Calculated properties

With RPBE on r2SCAN+rVV10 geometries, we obtain for Ni/1H-MoSe<sub>2</sub> free-standing monolayer with one Se2 double vacancy, both Se atoms of a column removed (one Ni atom) (remark: the same calculation in r2SCAN+rVV10 missed its lab check; the top is a crossing of two electronic states) a penetration transition-state energy vs. free atom of -1.70 eV and a saddle-point energy for permeation through the sheet, relative to an adatom on the pristine sheet of 0.56 eV. Calculations on rock salt GaN with Sc on 20.8% of the cation sites (stress-free, one quasi-random Ga38Sc10N48 cell) with HSE06 on r2SCAN+rVV10 geometries (remark: the same calculation in r2SCAN+rVV10 missed its lab check) yield an energy difference from the wurtzite phase, E − E<sub>wurtzite</sub> of 597.6 meV per formula unit. Calculations on Cu on Ga's site in zinc-blende GaP (space group F-43m) (with the pure elements as reservoirs) with r2SCAN with HSE06 band edges (remark: not checked against measurements) yield a defect formation energy with E<sub>F</sub> halfway between the VBM and CBM of 1.50 eV and an energetically most favorable charge state, Fermi level halfway between VBM and CBM of -2 e. With HSE06//r2SCAN+rVV10, we obtain for the reaction 2 N(surface) + 3 H2O(g) → 3 O(surface) + 2 NH3(g) on β-Si<sub>3</sub>N<sub>4</sub>(10-10) after 0.8 exchange reactions per nm² on the bare surface, each replacing 2 N with 3 O (periodic surface cell, 1.32 nm² in area) (remark: not checked against measurements; a rebuilt layer, which a real surface needn't reach) a mean reaction energy between zero coverage and this coverage of -6.98 eV. Calculations on a Ge dangling bond (backed by two Ge and one O) with added F near the interface of Al2O3 on Ge(001) (0.2 Å into the Ge from interface 2, the lower (001) face of Ge against Al2O3) with HSE06 (remark: one site in one model; shallow levels aren't counted; a lower structure may be missing) yield a most stable charge state over the full Ge bandgap of 0.00 e. With rev-vdW-DF2, we obtain for CH<sub>3</sub>F* → CH<sub>3</sub>* + F* on Mo(321) (remark: this method missed its lab check) a transition-state energy relative to the adsorbed reactant of 0.37 eV and an apparent activation energy relative to the gas-phase reactant of -0.12 eV. Calculations on an O atom (bonded to 1 Ga and 2 Zn; 3.41 Å from the defect) at interstitial H (charge -1; as H on metal; nearest metals Zn at 1.6 Å, Zn at 1.6 Å, In at 2.7 Å, Zn at 3.1 Å and Zn at 3.2 Å) in amorphous indium gallium zinc oxide with an atomic ratio of In:Ga:Zn = 1:3:6 with LAK on r2SCAN geometries (remark: such values missed their lab check; a learned potential made the glass; usually not the lowest form at this charge; includes a lasting rearrangement of the glass) yield an electric quadrupole coupling constant C_Q of the O-17 nucleus of 5.78 MHz. Calculations on the etch step *GaCl + HCl(g) → *GaCl-Cl + H (on 1 N) (HCl splitting its H-Cl bond; once the site has reacted with 1 HCl) on bare GaN(10-10) (0.99 nm² cell) with HSE06-D3(BJ)//r2SCAN+rVV10 (remark: not checked against measurements) yield an adsorption energy ΔE<sub>ads</sub> of the unreacted species (more negative = more strongly bound) of -0.79 eV.